DFT results

La2Co2CSi2 (C2/m) by BEEF-vdW (remark: doubtful: it includes the strain energy of another functional's geometry) → energy of formation -0.6 eV per atom
Si5Ge4Sn (Imm2), -2.4% uniaxial strain along [001] by HSE06 → calculated band gap 0.5 eV